Calculated properties

1. MnHfTe4 (P2/m): r2SCAN+rVV10 bulk modulus 30 GPa
2. La₃RhIr₂Sn₃ (P6̄2m): DFT-r2SCAN bulk modulus 108 GPa
3. BaRh3Si2 (Imma): DFT-r2SCAN bulk modulus 147 GPa
4. HfZrTiNi3PdAs4 (Pm): DFT-r2SCAN bulk modulus 144 GPa
5. V₃Rh₂Pt (Imma): DFT-r2SCAN bulk modulus 227 GPa
6. Pt₃Zn₂Al (Cmmm): DFT-r2SCAN bulk modulus 199 GPa
7. CaCoIr (Imma): DFT-r2SCAN bulk modulus 122 GPa
8. La₂MgPd₃Zn₄ (P4̄m2): DFT-r2SCAN bulk modulus 84 GPa
9. V₂MoSi (Ama2): DFT-r2SCAN bulk modulus 229 GPa
10. Sc₂RuRh (Fm3̄m): DFT-r2SCAN bulk modulus 153 GPa
11. SrMgBiF (P4/nmm): r2SCAN+rVV10 bulk modulus 45 GPa
12. CdAl4O7 (C2/c): DFT-r2SCAN bulk modulus 140 GPa
13. CoPt₂ (P3̄m1): DFT-r2SCAN bulk modulus 234 GPa
14. TiVF₆ (Fm3̄m): r2SCAN+U bulk modulus 92 GPa
15. Rh7Bi (Fm-3m): DFT-r2SCAN bulk modulus 237 GPa
16. Sr3Ti2VO9 (C2/m): r2SCAN+U bulk modulus 182 GPa
17. AsTeSe₃ (P2₁/m): r2SCAN+rVV10 bulk modulus 32 GPa
18. Ag₅S₂F (Cm): DFT-r2SCAN bulk modulus 66 GPa
19. BaSrRhGa (R3m): r2SCAN+rVV10 bulk modulus 25 GPa
20. Zr₂O (P3̄1m): DFT-r2SCAN bulk modulus 170 GPa
21. V4ZnGaC2 (P-6m2): DFT-r2SCAN bulk modulus 179 GPa
22. CdGa₄P₄S (R3m): DFT-r2SCAN bulk modulus 81 GPa
23. CaGd₂O₄ (Pnma): DFT-r2SCAN bulk modulus 97 GPa
24. AgBi₂S₃Cl (P2₁/m): DFT-r2SCAN bulk modulus 51 GPa